Simulation summary

* adsorbed CH3C(CH2)NH on Hf/N-terminated HfN(100): rev-vdW-DF2 shortest bond from adsorbate C to surface Hf 2.50 Å, shortest bond from adsorbate N to surface Hf 2.25 Å, longest C-C bond length within the adsorbate 1.51 Å, C-N bond length within the adsorbate 1.34 Å